Simulation summary

Within rev-vdW-DF2//r²SCAN+rVV10, the reaction H(surface) + HCl(g) → Cl(surface) + H2(g) on Si(111), with one H on each top Si atom, after replacing 0.9 H per nm² by Cl (1.15 nm² cell) (remark: r2SCAN+rVV10 missed its lab check on metals) is found to have a mean reaction energy (from zero up to this coverage) of -0.89 eV.

Within rev-vdW-DF2//r²SCAN+rVV10, the reaction O(surface) + 2 HF(g) → 2 F(surface) + H2O(g) on restructured bare (001) surface of monoclinic HfO<sub>2</sub> following exchange of 0.9 oxygen atoms per nm² for 2 F apiece (periodic surface cell, 1.05 nm² in area) (remark: not checked against measurements; a rebuilt layer, which a real surface needn't reach) is found to have a mean reaction energy (from zero up to this coverage) of -2.86 eV.

Within rev-vdW-DF2//r²SCAN+rVV10, the reaction 1/2 O2(g) → O(surface) on O-covered Cu(111) at a coverage of 4.6 O atoms/nm², starting from the clean surface (periodic surface cell, 0.66 nm² in area) (remark: r2SCAN+rVV10 missed its lab check) is found to have a mean reaction energy (from zero up to this coverage) of -1.66 eV and a mean reaction energy (from 1.5 per nm² up to this coverage) of -1.67 eV.

Within RPBE//r²SCAN+rVV10, the reaction OH(surface) + 1/2 F2(g) → F(surface) + 1/2 O2(g) + 1/2 H2(g) on hydroxylated monoclinic ZrO<sub>2</sub>(-111) surface bearing 4.5 bridging OH/nm², after 0.8 OH/nm² were substituted by F (periodic surface cell, 1.33 nm² in area) (remark: not checked against measurements) is found to have a mean reaction energy (from zero up to this coverage) of -1.10 eV.

Within r²SCAN+rVV10, the reaction O(surface) + H2S(g) → S(surface) + H2O(g) on initially bare amorphous InGaZnO4, after replacing 0.9 O per nm² by S (1.16 nm² cell) (remark: not checked against measurements; one patch of a glass that a learned potential made) is found to have a mean reaction energy (from zero up to this coverage) of -1.44 eV.

The reaction O(surface) + F2(g) → 2 F(surface) + 1/2 O2(g) on reorganized amorphous Al<sub>2</sub>O<sub>3</sub> surface with F after removal of 3.6 O/nm² and addition of 2 F in place of each (periodic surface cell, 1.11 nm² in area) was studied in RPBE//r²SCAN+rVV10 (remark: not checked against measurements; a rebuilt layer, which a real surface needn't reach; one patch of a glass that a learned potential made), where its mean reaction energy (from zero up to this coverage) equals -4.22 eV.

The reaction H(g) → H(surface) on H-covered TiN(100) at a coverage of 16.8 H atoms/nm², starting from the clean surface (periodic surface cell, 0.71 nm² in area) was studied in RPBE//r²SCAN+rVV10 (remark: not checked against measurements; a rebuilt layer, which a real surface needn't reach), where its mean reaction energy (from zero up to this coverage) equals -2.17 eV.

Within r²SCAN+rVV10, the reaction O(g) → O(surface) on O-covered W(110) at a coverage of 7.1 O atoms/nm², starting from the clean surface (periodic surface cell, 0.85 nm² in area) (remark: this method missed its lab check) is found to have a mean reaction energy (from zero up to this coverage) of -7.36 eV.

Within HSE06//r²SCAN+rVV10, the reaction N(surface) + 3/2 F2(g) → 3 F(surface) + 1/2 N2(g) on initially bare AlN(10-10), after replacing 1.1 N per nm² by 3 F each (0.93 nm² cell) (remark: not checked against measurements) is found to have a mean reaction energy (from zero up to this coverage) of -14.26 eV.

The reaction NH2(surface) + HCl(g) → Cl(surface) + NH3(g) on restructured a-Si<sub>3</sub>N<sub>4</sub> with NH<sub>2</sub> and NH groups after substituting Cl for 3.4 NH<sub>2</sub> groups per nm² (periodic surface cell, 1.16 nm² in area) was studied in RPBE//r²SCAN+rVV10 (remark: not checked against measurements; a rebuilt layer, which a real surface needn't reach; its edge-sharing tetrahedra may be unusually reactive; one patch of a glass that a learned potential made), where its mean reaction energy (from zero up to this coverage) equals -0.45 eV and its mean reaction energy (from 2.6 per nm² up to this coverage) equals -0.47 eV.

Within RPBE//r²SCAN+rVV10, the reaction Br(g) → Br(surface) on Br-covered Al(110) at a coverage of 1.1 Br atoms/nm², starting from the clean surface (periodic surface cell, 0.90 nm² in area) (remark: r2SCAN+rVV10 missed its lab check) is found to have a mean reaction energy (from zero up to this coverage) of -2.91 eV.

Within rev-vdW-DF2//r²SCAN+rVV10, the reaction HCl(g) → Cl(surface) + 1/2 H2(g) on Cl-covered Ag(100) at a coverage of 12.0 Cl atoms/nm², starting from the clean surface (periodic surface cell, 1.33 nm² in area) (remark: r2SCAN+rVV10 missed its lab check; a rebuilt layer, which a real surface needn't reach) is found to have a mean reaction energy (from zero up to this coverage) of -0.49 eV.

The reaction NH3(g) → N(surface) + 3/2 H2(g) on initially bare Ir(111), after adsorbing 5.2 N per nm² (0.76 nm² cell) was studied in rev-vdW-DF2//r²SCAN+rVV10 (remark: r2SCAN+rVV10 missed its lab check), where its mean reaction energy (from zero up to this coverage) equals 0.73 eV.

The reaction O(surface) + Cl2(g) → 2 Cl(surface) + 1/2 O2(g) on initially bare RuO<sub>2</sub>(110) after substitution of 0.9 O per nm², each by 2 Cl (periodic surface cell, 1.18 nm² in area) was studied in RPBE//r²SCAN+rVV10 (remark: not checked against measurements; its electronic state is in doubt), where its mean reaction energy (from zero up to this coverage) equals -1.08 eV.

The reaction HF(g) → HF(surface, split or whole) on reconstructed fluorinated wurtzite ZnO(10-10) surface bearing F, after adsorption of 6.0 HF molecules per nm² (periodic surface cell, 1.34 nm² in area) was studied in r²SCAN+rVV10 (remark: not checked against measurements; a rebuilt layer, which a real surface needn't reach), where its mean reaction energy (from zero up to this coverage) equals -1.46 eV and its mean reaction energy (from 4.5 per nm² up to this coverage) equals -1.89 eV.

Within rev-vdW-DF2//r²SCAN+rVV10, the reaction O(surface) + 2 HCl(g) → 2 Cl(surface) + H2O(g) on clean (101) surface of anatase TiO<sub>2</sub> with 3.4 O nm⁻² exchanged for Cl at a ratio of 2 Cl per O (periodic surface cell, 1.16 nm² in area) (remark: not checked against measurements) is found to have a mean reaction energy (from zero up to this coverage) of -0.78 eV and a mean reaction energy (from 2.6 per nm² up to this coverage) of -0.41 eV.

Within RPBE//r²SCAN+rVV10, the reaction HBr(g) → Br(surface) + 1/2 H2(g) on Br-covered Mo(110) at a coverage of 4.8 Br atoms/nm², starting from the clean surface (periodic surface cell, 0.84 nm² in area) (remark: r2SCAN+rVV10 missed its lab check) is found to have a mean reaction energy (from zero up to this coverage) of -1.84 eV.

The reaction F(g) → F(surface) on initially bare RuAl(110), after adsorbing 23.9 F per nm² (1.00 nm² cell) was studied in RPBE//r²SCAN+rVV10 (remark: r2SCAN+rVV10 missed its lab check; a rebuilt layer, which a real surface needn't reach; r2SCAN+rVV10's magnetism here may be an artefact), where its mean reaction energy (from zero up to this coverage) equals -4.64 eV.

The reaction OH(surface) + HBr(g) → Br(surface) + H2O(g) on hydroxylated bixbyite In<sub>2</sub>O<sub>3</sub> (111) surface, bridging OH density 3.4 nm⁻², following replacement of 0.6 OH nm⁻² by Br (periodic surface cell, 1.78 nm² in area) was studied in r²SCAN+rVV10 (remark: not checked against measurements), where its mean reaction energy (from zero up to this coverage) equals -1.28 eV.